First-principles data

r²SCAN+rVV10 predicts that CuNi4Se5 [R3m] has a formation energy of -0.31 eV/atom.